We ran Stillinger-Weber (force field) on HgZn4Te5 in I-4m2 (at 8 GPa) (remark: without LO-TO splitting) and found that its ω$_{max}$(Γ) is 304 cm⁻¹.
We ran CHGNet 0.3.0+D3(BJ) (machine-learned potential) on GaSF in R3m, #160 (at p = 4 GPa) (remark: without LO-TO splitting) and found that its ω$_{max}$(Γ) is 623 cm⁻¹.
We ran HSE06 on intermetallic RuAl$_{2}$ in Fddd, #70 (ε = +1.5% along [010], all other strain components zero) (remark: without LO-TO splitting) and found that its ω$_{max}$(Γ) is 476 cm⁻¹.
We ran r²SCAN on D019 Fe3Sn in P63/mmc (-0.5% uniaxial strain along [1-100]) (remark: without LO-TO splitting) and found that its ω$_{max}$(Γ) is 266 cm⁻¹.
We ran HSE06+D3 on ScFBrI in R3m, #160 (remark: without LO-TO splitting) and found that its ω$_{max}$(Γ) is 337 cm⁻¹.
When Hg$_{4}$MgS$_{4}$Se in R3m, #160 (-0.8% (0001) biaxial strain) is calculated with PBEsol (remark: without LO-TO splitting), the ω$_{max}$(Γ) is 352 cm⁻¹.
When Al$_{2}$InB$_{2}$N$_{5}$ in Imm2, #44 (ε = +3% along [001], all other strain components zero) is calculated with r²SCAN (remark: without LO-TO splitting), the ω$_{max}$(Γ) is 918 cm⁻¹.
When Al$_{2}$TeSe$_{4}$ in I4/m, #87 is calculated with PET-OMat-S (machine-learned potential) (remark: without LO-TO splitting), the ω$_{max}$(Γ) is 401 cm⁻¹.
We ran MACE-MPA-0 (machine-learned potential) on Ca2Cd3ZnO6 in C2 (remark: without LO-TO splitting) and found that its ω$_{max}$(Γ) is 553 cm⁻¹.
When intermetallic LaGaZn in C2/m, #12 is calculated with PBEsol (remark: without LO-TO splitting), the ω$_{max}$(Γ) is 203 cm⁻¹.
We ran r²SCAN on the lead tin telluride Pb$_{4}$SnTe$_{5}$ in C2/m, #12 (remark: without LO-TO splitting) and found that its ω$_{max}$(Γ) is 106 cm⁻¹.
When CaMgAsCl in R-3m is calculated with PET-OMAD-S+D3(BJ) (machine-learned potential) (remark: doubtful: it relaxed to a cell whose proportions differ from the given one's by over 8%; without LO-TO splitting), the ω$_{max}$(Γ) is 295 cm⁻¹.